When Ir2Zn3 [P-3m1] is calculated with PBEsol (remark: doubtful), the electronic density of states near the Fermi level (within about 0.2 eV) is 0.557 states/eV per atom.